Computed values

At the r2SCAN level, La2Co4Ge3As (P4mm) shows a magnetic moment of 0.35 Bohr magnetons per atom.

At the r2SCAN level, Pd2Au3Bi4 (C2/m) shows an average volume of palladium atoms by Bader partitioning of 17.7 Å³, an average volume of gold atoms by Bader partitioning of 22.3 Å³ and an average volume of bismuth atoms by Bader partitioning of 26.6 Å³.

According to r²SCAN+rVV10 shifted to the HSE06 gap, Rb2LiAlBr6 (P-3m1) has a direct absorption onset at α = 1 μm⁻¹ of 4.77 eV, a calculated absorption onset relative to the band gap of 0.43 eV, a direct absorption onset at α = 10 μm⁻¹ of 5.79 eV, a linear absorption coefficient (direct transitions, 589 nm) of 0.00 per μm and an ideal PCE at 0.5 μm absorber thickness (direct transitions only) of 0.0 %.

According to r2SCAN, ScCu3Si2 (Immm) has an unscreened free-electron (Drude) plasma energy of 3.58 eV, a minimum unscreened plasma energy over polarizations of 2.73 eV, an energy of the lowest plasmon mode of 16.25 eV, an αs (opaque sample) of 46 %, a light transmittance τv of a 10 nm layer of 21 % and a bandwidth of hyperbolic dispersion of 0.00 eV.

At the r2SCAN level, Pd5Ag2Au2 (P-1) (remark: metallic, and in good metals electrons carry most of the heat) shows a B/G ratio of 3.39, a vl of 4.07 km/s, a transverse sound velocity of 1.87 km/s, a mean sound speed of 2.11 km/s, a θD of 249 K and a κ_min of 0.69 W/(m·K).

According to r²SCAN shifted to the HSE06 gap with spin–orbit coupling, ordered Mg0.5Cd0.5I2 (R-3m) has a direct absorption onset at α = 1 μm⁻¹ of 3.86 eV, a calculated absorption onset relative to the band gap of 0.84 eV, a direct absorption onset at α = 10 μm⁻¹ of 4.24 eV, a linear absorption coefficient (direct transitions, 589 nm) of 0.00 per μm and an ideal PCE at 0.5 μm absorber thickness (direct transitions only) of 0.3 %.

According to r²SCAN+U, Cu3Al2(SeO3)6 (P21/c) has an E_form of -1.33 eV atom⁻¹.

At the r2SCAN level, LaNiZn2Al (Imm2) shows an E_form of -0.40 eV atom⁻¹.

According to HSE06, ReO2 (Pbcn) has a calculated smallest direct band-gap energy Eg,dir of 1.49 eV.

At the r2SCAN level, TiTa3Mn2 (P4/mmm) shows a volume of 15.2 Å3/atom.

At the r²SCAN+rVV10 level, Ni5SnS2 (I4/mmm) shows a plasma energy ħω_p of 3.09 eV, an rms band velocity at the Fermi level of 3.77 ×10⁵ m/s, a figure of merit ρ0λ of 20.1 ×10⁻¹⁶ Ω m², a minimum plasma frequency of 0.73 eV, a plasma frequency along the direction where it is highest of 3.75 eV and a product of resistivity and electron mean free path along the most favourable axis of 13.7 ×10⁻¹⁶ Ω m².

According to r2SCAN, NdVGe3 (P63/mmc) has a bulk modulus B0 of 94 GPa.

According to r²SCAN+rVV10, RbNaPb2I6 (R3) has an E_form of -1.04 eV atom⁻¹.

At the r²SCAN+U level, orthorhombic TmCrO3 shows an average volume of thulium atoms by Bader partitioning of 11.7 Å³, an average volume of chromium atoms by Bader partitioning of 7.4 Å³ and an average volume of oxygen atoms by Bader partitioning of 11.4 Å³.

At the r²SCAN+U+rVV10 level, C12H18Mn3N4O18 (P-1) shows a 2p orbital population per N atom (occupied states) of 3.4, a normalized first moment of the occupied N 2p projected density of states about the VBM of -4.93 eV, a 1s orbital population per H atom (occupied states) of 0.4, a normalized first moment of the occupied H 1s projected density of states about the VBM of -8.24 eV, a 3d orbital population per Mn atom (occupied states) of 5.2 and a normalized first moment of the occupied Mn 3d projected density of states about the VBM of -2.36 eV.

According to r2SCAN, filled skutterudite NdFe4Sb12 has a 5d orbital population per Nd atom (occupied states) of 2.3, a centroid of the occupied Nd 5d PDOS (EF = 0) of -3.14 eV, a 3d orbital population per Fe atom (occupied states) of 7.1, a centroid of the occupied Fe 3d PDOS (EF = 0) of -1.76 eV, a 5s orbital population per Sb atom (occupied states) of 1.7 and a centroid of the occupied Sb 5s PDOS (EF = 0) of -9.44 eV.

According to r2SCAN, La2AgIn3 (Cm) has a D(EF) of 0.61 per eV per atom.

At the r2SCAN level, HfZrZnAl (I-4m2) shows a D(EF) of 0.72 per eV per atom.

At the r2SCAN level, Sc5HfZn6 (Cmmm) shows an average QTAIM charge of Sc of 1.44 e, an average QTAIM charge of Hf of 1.03 e and an average QTAIM charge of Zn of -1.37 e.

According to r2SCAN, Ba5CaMg6 (Immm) has an imaginary part of the interband dielectric function at 0.5 eV of 63, an imaginary part of the interband dielectric function at 0.75 eV of 34, an imaginary part of the interband dielectric function at 1 eV of 16, an imaginary part of the interband dielectric function at 1.25 eV of 11, an imaginary part of the interband dielectric function at 1.5 eV of 10 and an imaginary part of the interband dielectric function at 2 eV of 13.

According to r²SCAN shifted to the HSE06 gap, SrCuAs (P63/mmc) has a calculated absorption onset relative to the band gap of 0.45 eV, a direct absorption onset at α = 10 μm⁻¹ of 2.12 eV, a linear absorption coefficient (direct transitions, 589 nm) of 9.6 per μm and an ideal PCE at 0.5 μm absorber thickness (direct transitions only) of 11.2 %.

According to r2SCAN, Y4Pd2InGe4 (C2/m) has a single-crystal elastic constant C46 of 8.6 GPa.

According to r2SCAN, Zr6CoGe2 (P-62m) has a zz component of the Co electric-field-gradient tensor in its principal axis system of 8.29 ×10²¹ V/m², a (Vxx − Vyy)/Vzz at the Co site of 0.00, an abs(CQ) for Co of 84.2 MHz, a highest nuclear quadrupole resonance frequency of cobalt of 18.1 MHz, a zz component of the Ge electric-field-gradient tensor in its principal axis system of 5.20 ×10²¹ V/m² and a (Vxx − Vyy)/Vzz at the Ge site of 0.00.

At the r2SCAN level, ordered YSe1.75S0.25 (P1) shows an electron mass 3° off the ab-plane normal of 0.57 m_e and a conduction-band effective mass normal to that direction of 0.34 m_e.

According to r2SCAN, NaMg3AlMo5O20 (P-1) has an E_form of -2.46 eV atom⁻¹.

At the r2SCAN level, ScFeIn2 (Cmcm) shows an average volume of scandium atoms by Bader partitioning of 13.2 Å³, an average volume of iron atoms by Bader partitioning of 18.1 Å³ and an average volume of indium atoms by Bader partitioning of 24.5 Å³.

According to r²SCAN+U, Mn3WO6 (R-3) has a zz component of the Mn electric-field-gradient tensor in its principal axis system of 3.22 ×10²¹ V/m², a (Vxx − Vyy)/Vzz at the Mn site of 0.87, an abs(CQ) for Mn of 25.7 MHz and a highest nuclear quadrupole resonance frequency of manganese of 6.94 MHz.

According to r2SCAN, Fe2RhPt6 (C2/m) has a volume of 14.6 Å3/atom.

At the r²SCAN+U shifted to the HSE06 gap level, K2CoWO2(PO4)2 (P41212) shows a static refractive index n(0) of 1.76, a high-frequency dielectric constant ε∞ of 3.09, a 589 nm refractive index of 1.80, a Δn (long-wavelength limit) of 0.051, a birefringence at a wavelength of 589 nm of 0.061 and a reciprocal dispersive power of 25.

According to r2SCAN, Sc4COS2 (P2/m) has an unscreened free-electron (Drude) plasma energy of 3.82 eV, a minimum unscreened plasma energy over polarizations of 3.36 eV, an energy of the lowest plasmon mode of 18.17 eV, an αs (opaque sample) of 58 %, a light transmittance τv of a 10 nm layer of 66 % and a bandwidth of hyperbolic dispersion of 0.00 eV.

At the r²SCAN with spin–orbit coupling level, Sr2GaTaO6 (I4/m) shows a band gap Eg including spin-orbit coupling (r2SCAN) of 4.50 eV.

According to r2SCAN, scheelite-type KOsO4 has a binding energy per atom relative to free atoms (SOC included) of 4.74 eV atom⁻¹.